Formula, Symmetry, System, Functional, N↑ − N↓ summed over all Al atoms [electrons], N↑ − N↓ summed over all C atoms [electrons], N↑ − N↓ summed over all O atoms [electrons]
α-Al2O3, R-3c, "C on Al's site next to a vacancy of Al, charge -1, spin 1/2, about C1 symmetry", r2SCAN on HSE06 geometries, -0.01, 0.00, 1.01